Simulation summary

SCAN+rVV10 predicts that CdSnGeZnO4 (Pm) (remark: doubtful: the cell and its end members may not have kept one structure) has a mixing enthalpy with respect to Pm CdSn₂ZnO₄ and Pm CdGe₂ZnO₄ of 29.29 meV per atom.